| Compound | Space group | Method | Remark | Result | experiment |
|---|---|---|---|---|---|
| rhombohedral LaCuO2(01-12)/rhombohedral CuGaO2(01-12), fit 2 | - | r²SCAN+rVV10 with HSE06 band edges | - | valence offset (film less substrate) -0.567 eV; conduction offset (film less substrate) 0.809 eV | - |
| SiC(100) [F-43m] grown on cubic InP(100), fit 2 | - | r²SCAN+rVV10 | - | shortest distance across 1.90 Å; interface dipole 1.18 eV | - |
| orthorhombic IrSi(101) on top of orthorhombic BiF3(010) | - | r²SCAN+rVV10 with HSE06 band edges | this method failed a lab check: a barrier's change between two metals on one substrate | hole barrier 4.41 eV | - |
| tetragonal Zr2Ni(211) on top of rhombohedral Bi2Se3(0001) | - | r²SCAN+rVV10 with HSE06 band edges | this method failed a lab check: a barrier's change between two metals on one substrate | hole barrier 0.734 eV | - |
| trigonal SrZn2As2(10-11) grown on tetragonal Ba4Sb2O(101) | - | r²SCAN+rVV10 | - | work of separation 0.750 J/m²; shortest distance across 1.97 Å; interface dipole 1.78 eV | - |
| N3 Ta1 Th1 | Pnma, orthorhombic | r2SCAN | - | energy given off on taking up solid Cu 0.00 eV per Cu atom; mass that the first step takes up as Cu 0.0 % | - |
| Ge/Si0.3125Ge0.6875 on Si0.75Ge0.25(001) | - | HSE06 + spin-orbit coupling | - | electron barrier from the first layer into the second -0.146 eV; hole barrier from the first layer into the second 0.334 eV; calculated first layer's gap 0.583 eV; calculated second layer's gap 0.771 eV | - |
| bcc Ta(100) grown on rock-salt MgO(100) | - | r²SCAN+rVV10 | this method failed a lab check: work of separation | work of separation 0.907 J/m² | - |
| fcc Au(100) grown on pyrite-type RuTe2(100) | - | r²SCAN+rVV10 | this method failed a lab check: work of separation | work of separation 1.36 J/m² | - |
| cubic Xe(100)/cubic Si(100) | - | r²SCAN+rVV10 with HSE06 band edges | - | valence offset (film less substrate) -3.14 eV; conduction offset (film less substrate) 2.72 eV | - |
| cubic Ir(100) grown on tetragonal BaSrTi2O6(110) [perovskite (100)] | - | r²SCAN+rVV10 | - | shortest distance across 2.04 Å; interface dipole 1.17 eV | - |
| orthorhombic OsAs2(010)/tetragonal ZnCN2(110), fit 2 | - | r²SCAN+rVV10 with HSE06 band edges | - | valence offset (film less substrate) 0.999 eV; conduction offset (film less substrate) -2.67 eV | - |
| Fm-3m TiN(100) on Fm-3m TbTe(100) | - | r²SCAN+rVV10 | - | work of separation 1.19 J/m²; shortest distance across 2.39 Å; contact potential -0.472 eV | - |
| bcc Nb(110) grown on scheelite-type ZrGeO4(001) | - | r²SCAN+rVV10 | this method failed a lab check: work of separation | work of separation 2.92 J/m² | - |
| cubic TiN(100) grown on orthorhombic ThS2(100) | - | r²SCAN+rVV10 | - | shortest distance across 2.54 Å; interface dipole -2.25 eV | - |
| Fm-3m TiN(100) on Pmn21 Cu2ZnSiS4(010) | - | r²SCAN+rVV10 | this method failed a lab check: work of separation | work of separation 0.656 J/m² | - |
| phoenicochroite (Pb2CrO5) | - | r²SCAN+rVV10 | - | density 7.21 g/cm³; energy above competing phases -26 meV/atom; cohesive energy 4.72 eV/atom | density = 7.01 g/cm³ (phoenicochroite) |
| I4/mmm Rb2CaH4(001) on P63/mmc MoTe2(0001) | - | r²SCAN+rVV10 | - | work of separation 0.245 J/m²; shortest distance across 3.65 Å; interface dipole -0.580 eV | - |
| hexagonal AlN(0001)A grown on trigonal MgO2H2(0001) | - | r²SCAN+rVV10 | - | work of separation 3.49 J/m²; shortest distance across 1.02 Å; interface dipole 2.24 eV | - |
| fcc Rh(111) grown on trirutile MgSb2O6(101) | - | r²SCAN+rVV10 | - | shortest distance across 2.01 Å; interface dipole -0.596 eV | - |
| trigonal Ti2O(0001) grown on bcc W(111) | - | r²SCAN+rVV10 | - | work of separation 5.02 J/m²; shortest distance across 2.42 Å; contact potential 0.484 eV | - |
| cubic ZrN(100) grown on cubic ZrIr3(100) | - | r²SCAN+rVV10 | - | work of separation 4.17 J/m²; shortest distance across 2.36 Å; contact potential -2.98 eV | - |
| AlAsSb (Sb content 75%)/In0.0625Al0.5625Ga0.375Sb interface, strained to Al0.8125Ga0.1875Sb (001) | - | HSE06 + spin-orbit coupling | - | electron barrier from the first layer into the second 0.176 eV; hole barrier from the first layer into the second -0.261 eV; calculated first layer's gap 1.32 eV; calculated second layer's gap 1.23 eV | - |
| FeB-type ZrGe(001) grown on trigonal InSiTe3(0001) | - | r²SCAN+rVV10 | this method failed a lab check: work of separation | work of separation 1.03 J/m² | - |
| PtTeS on GeSe | - | HSE06 with r²SCAN's spin-orbit shift | unreliable, as it has next to no gap | calculated lower sheet's gap 1.82 eV; calculated upper sheet's gap 1.23 eV | - |
| hexagonal Sc2O2S(0001)/hexagonal MoTe2(0001) | - | r²SCAN+rVV10 with HSE06 band edges | - | valence offset (film less substrate) -0.524 eV; conduction offset (film less substrate) 1.51 eV | - |
| P3121 Te(10-10) on Fd-3m Si(100) | - | r²SCAN+rVV10 | - | shortest distance across 2.52 Å; interface dipole -0.230 eV | - |
| delafossite PtCoO2(11-20) on top of cubic PbTe(100) | - | r²SCAN+rVV10 with HSE06 band edges | this method failed a lab check: a barrier's change between two metals on one substrate | hole barrier 0.635 eV | - |
| fcc Cu(110) grown on rhombohedral AlF3(01-12) | - | r²SCAN+rVV10 | this method failed a lab check: work of separation | work of separation 0.425 J/m² | - |
| orthorhombic MgSiN2(100)/tetragonal SnO2(100) | - | r²SCAN+rVV10 with HSE06 band edges | - | valence offset (film less substrate) 1.20 eV; conduction offset (film less substrate) 3.93 eV | - |
| Th2Al | I4/mcm | r2SCAN | - | net magnetic moment 0.00 μB per atom | - |
| cubic Si(111) grown on monoclinic Sc2Si2O7(010), fit 3 | - | r²SCAN+rVV10 | - | shortest distance across 1.75 Å | - |